[r2SCAN] HfCaNa2O4 (No. 5): calculated density = 5.38 g/cm3, crystal binding energy relative to isolated atoms = 5.61 eV/atom
[r2SCAN] Be4CaSrSi4 (No. 10), without spin polarization: calculated density = 2.93 g/cm3, crystal binding energy relative to isolated atoms = 4.01 eV/atom, Fermi-level density of states = 0.109 per eV per atom
[r2SCAN+rVV10] SnTiSrBaO6 (No. 216): calculated density = 6.26 g/cm3, energy above the lowest-energy combination of other phases = 19 meV per atom, crystal binding energy relative to isolated atoms = 5.99 eV/atom
[r2SCAN] TaTlS2 (No. 194): calculated density = 8.37 g/cm3, energy above the lowest-energy combination of other phases = 23 meV per atom, crystal binding energy relative to isolated atoms = 4.98 eV/atom, Fermi-level density of states = 0.43 per eV per atom
[PBE] Li2SbBr4 (No. 139): calculated density = 3.90 g/cm3, energy above the lowest-energy combination of other phases = 153 meV per atom, crystal binding energy relative to isolated atoms = 2.62 eV/atom, Fermi-level density of states = 0.15 per eV per atom
[r2SCAN+rVV10] KTlTe3 (C2/c): calculated density = 5.94 g/cm3, crystal binding energy relative to isolated atoms = 2.69 eV/atom
[r2SCAN] Ag3KO4 (No. 223): calculated density = 6.62 g/cm3, energy above the lowest-energy combination of other phases = 20 meV per atom, crystal binding energy relative to isolated atoms = 3.05 eV/atom, Fermi-level density of states = 0.39 per eV per atom
[r2SCAN] CdPb6TeO10 (No. 20): calculated density = 8.91 g/cm3, energy above the lowest-energy combination of other phases = 1 meV per atom, crystal binding energy relative to isolated atoms = 3.97 eV/atom
[PBEsol] InTlLi2 (No. 225): calculated density = 7.17 g/cm3, Fermi-level density of states = 0.31 per eV per atom
[r2SCAN] Pd4ThGe12 (No. 204): calculated density = 7.93 g/cm3, energy above the lowest-energy combination of other phases = 102 meV per atom, crystal binding energy relative to isolated atoms = 4.30 eV/atom, Fermi-level density of states = 0.37 per eV per atom
[r2SCAN] CsLaTiO4 (P4/nmm): calculated density = 5.51 g/cm3, energy above the lowest-energy combination of other phases = 62 meV per atom, crystal binding energy relative to isolated atoms = 6.11 eV/atom
[r2SCAN+rVV10] double perovskite BiKCs2F6: calculated density = 4.85 g/cm3, crystal binding energy relative to isolated atoms = 3.93 eV/atom